| Formula | Symmetry | Theory | Interband ε2 (0.5 eV) | Interband ε2 (0.75 eV) | Interband ε2 (1 eV) | Interband ε2 (1.25 eV) | Interband ε2 (1.5 eV) | Interband ε2 (2 eV) |
|---|---|---|---|---|---|---|---|---|
| Ba-Zn-Ga-Al compound Ba2ZnGa4Al3 | P-4m2 | r2SCAN | 66 | 34 | 20 | 17 | 20 | 25 |